{"compound": "free-standing 2H-MoSe₂ monolayer with Sb at the Mo site", "method": "hybrid DFT (HSE06)", "remark": "such sites, shapes and spins missed their lab check", "distance from Sb to the nearest Se atom, charge state q = +1 [Å]": 2.64, "Sb Bader charge, charge state +1 [e]": 1.23, "net spin magnetic moment (q = 0) [Bohr magnetons]": 1, "distance from Sb to the nearest Se atom, charge state q = 0 [Å]": 2.62, "Sb Bader charge, charge state 0 [e]": 1.25, "net spin magnetic moment (q = -1) [Bohr magnetons]": 0.0}
{"compound": "gaseous GaH2(py)", "system": "name: dihydrido(pyridine)gallium", "method": "ωB97M-V//ωB97X-D3(BJ)", "remark": "not checked against measurements", "adiabatic ionisation potential (AIP) [eV]": 5.07}
{"compound": "isolated neutral F–V diatomic system", "system": "ΔE = E_pair − ΣE_atom, lowest electronic state identified", "method": "scalar-relativistic ωB97M-V", "remark": "not checked against measurements", "interatomic potential at 0.9 Å [eV]": 46.09, "interatomic potential at 1 Å [eV]": 26.72, "interatomic potential at 1.1 Å [eV]": 14.12, "interatomic potential at 1.2 Å [eV]": 5.947, "interatomic potential at 1.3 Å [eV]": 0.849, "interatomic potential at 1.4 Å [eV]": -2.160}
{"compound": "Si–Si oxidation reaction between the HO₂⁻ anion and the Si(OH)₃–SiH₃ molecular cluster model of silicon in water", "system": "stepwise oxidative pathway, 1 M etchant, 2 added explicit waters", "method": "ωB97M-V/SMD//B3LYP-D4", "remark": "this method missed its lab check", "Gibbs free energy of the reactant complex relative to the separated reactants at 25 °C [kJ mol⁻¹]": -7.5, "relative Gibbs energy of TS1 (Si-O formation, 25 °C, separated reactants taken as zero) [kJ mol⁻¹]": 13.0, "G(adduct intermediate) − G(separated reactants) at 25 °C [kJ mol⁻¹]": 1.1, "G(TS2) − G(separated reactants) for Si–O bond making, Si–Si and O–O bond breaking and H transfer at 25 °C [kJ mol⁻¹]": 22.4, "Gibbs free energy change from the separated reactants to the product complex at 25 °C [kJ mol⁻¹]": -554.3}
{"compound": "hydroxyl-covered (0001) face of alpha-Al₂O₃ bearing 15.3 bridged OH groups per square nanometre", "system": "C atom (in C6H16HfN2; bonded to 2 H, N and C; C-N 1.45 Å, C-C 1.53 Å) of the adsorbed product of the step O-H* + O-Hf(NEtMe)3* → (O)2Hf(NEtMe)2* + HNEtMe (earlier: Hf(NEtMe)4 binds at O-H and loses NEtMe as HNEtMe), θ = 0.73 nm⁻²", "method": "r²SCAN ΔSCF on r²SCAN+rVV10 geometries", "remark": "not checked against measurements; the product may have lower forms", "C 1s binding energy shift relative to C bonded to 2 H, N and C in gas-phase Hf(NEtMe)4 [eV]": -0.84, "initial-state part of the C 1s shift (relative to C bonded to 2 H, N and C in gaseous Hf(NEtMe)4) [eV]": -0.09, "final-state (screening) part of the C 1s shift (relative to C bonded to 2 H, N and C in gaseous Hf(NEtMe)4) [eV]": -0.75}
{"compound": "the gas-phase dissociative ionization e⁻ + ReO2Me → ReO2⁺ + CH3 + 2 e⁻", "method": "B2GP-PLYP-D3(BJ)//ωB97X-D3(BJ)", "remark": "not checked against measurements; a ground state's spin is unsure", "0 K thermochemical limit for the reaction [eV]": 12.49}
{"compound": "aqueous conversion of [HfCl(OH)(H2O)6]²⁺ (dodecahedral, singlet) to [HfCl(OH)(H2O)5]²⁺ (pentagonal bipyramidal, singlet)", "system": "mass-balanced with liquid-phase water", "method": "LC-ωPBE-D3(BJ)/SMD//B3LYP-D4 with no outer waters", "remark": "not checked against measurements", "standard free energy change ΔG° at 25 °C [kJ mol⁻¹]": -10.4}
{"compound": "an isolated pair of neutral Se and Os atoms", "system": "lowest electronic state found, spin-unrestricted", "method": "scalar-relativistic r²SCAN", "difference between the numbers of majority- and minority-spin electrons at 0.8 Å": 2, "difference between the numbers of majority- and minority-spin electrons at 0.9 Å": 2, "difference between the numbers of majority- and minority-spin electrons at 1 Å": 2, "difference between the numbers of majority- and minority-spin electrons at 1.1 Å": 2, "difference between the numbers of majority- and minority-spin electrons at 1.2 Å": 0.00, "difference between the numbers of majority- and minority-spin electrons at 1.3 Å": 0.00}
{"compound": "InGaZnO₄ quenched into the amorphous state at 270 K ps⁻¹", "system": "Ga atom (neighbours O at 1.82, 1.82, 1.84 and 1.91 Å; nearest metal Zn at 2.99 Å; 4.48 Å from the defect) at an O vacancy (charge +1; the missing O was bonded to 1 In and 3 Zn; nearest metals In at 1.8 Å, Zn at 2.2 Å, Zn at 2.4 Å, Zn at 2.5 Å and Ga at 3.5 Å)", "method": "LAK on r²SCAN geometries", "remark": "a learned potential made the glass; it may ionize in a larger cell; this form is never the stable one in HSE06", "site-projected s spin magnetisation (PAW sphere) [electrons]": 0.006, "p-orbital spin population in the atom's PAW sphere [electrons]": 0.005, "on-site d spin population (PAW sphere) [electrons]": 0.001}
{"compound": "second transition state in the aqueous cleavage of the Si-O bond of Si(CH3)3-OSiH3 (a cluster model of a low-k organosilicate) by acetic acid", "system": "3 further explicit waters, etchant at 1 mol/L, associative path; at this point: Si-O breaks and H transfer", "method": "ωB97M-V/SMD//B3LYP-D4", "Wiberg bond index of the Si–O bond to the leaving group": 0.37, "IAO charge on the central Si atom [e]": 1.48, "IAO atomic charge on the departing O atom [e]": -0.96}
{"compound": "SiH₃OCH(CH₂N(CH₃)₂)(CH₃)* → SiH₂OCH(CH₂N(CH₃)₂)(CH₃)* + H* on the Si-terminated NiSi₂(111) surface", "method": "RPBE//rev-vdW-DF2", "remark": "it probably has a faster way to split; the reactant is unbound in this method, so this means little", "activation energy from the adsorbed reactant [eV]": 0.90}
{"compound": "single rhenium adatom on suspended monolayer WSe₂ (1H polytype) without defects", "method": "rev-vdW-DF2 on r²SCAN+rVV10 geometries", "remark": "the same calculation in r2SCAN+rVV10 missed its lab check; a second code binds it more weakly; a lower state that displaces an atom of the sheet isn't counted", "binding energy at the most stable site, relative to the free atom (positive = bound) [eV]": 2.08}
{"compound": "SiF₂ on hydroxylated monoclinic HfO₂(1̄11) with 2.3 terminal and 2.3 bridging OH per nm²", "system": "adsorbed without dissociation, 0.76/nm²", "method": "r²SCAN+rVV10", "remark": "not checked against measurements", "energy of adsorption, negative when adsorption is favorable [eV]": -2.24}
{"compound": "gas-phase reaction Lu(NH2)3 → Lu(NH2)2 + NH2", "method": "a collision-limit estimate on CCSD(T)//PBE0-D3(BJ)", "remark": "not checked against measurements", "log10 of the upper-bound first-order rate constant (s⁻¹) in the high-pressure limit at 200 °C": -25.4, "log10 of the upper-bound first-order rate constant (s⁻¹) in the high-pressure limit at 300 °C": -17.8, "log10 of the upper-bound first-order rate constant (s⁻¹) in the high-pressure limit at 400 °C": -12.4}
{"compound": "aqueous-phase reaction of HF with Si(OH)₃-SiH₃ (Si cluster model) that breaks the Si-Si bond", "system": "with 4 extra explicit water molecules and 1 M etchant, via an associative route", "method": "DLPNO-CCSD(T)/CBS//B3LYP-D4 plus ωB97M-V/SMD solvation", "remark": "this method missed its lab check", "overall free-energy barrier ΔG‡ (25 °C, largest climb from the reactants or any earlier minimum) [kJ mol⁻¹]": 76.7, "log10 of the pseudo-first-order Eyring rate constant per bond in s⁻¹ at 25 °C and 1 mol/L etchant": -0.6}
{"compound": "an O vacancy in amorphous Ga-Zn oxide (Ga:Zn = 1:2)", "system": "156-atom sample no. 7", "method": "DFT (r2SCAN)", "remark": "a learned potential made the glass; not checked against measurements; the RPA puts such levels lower in energy", "energy separation EC − ET for the +2/0 transition between the lowest-energy sites of the two charge states [eV]": -0.19}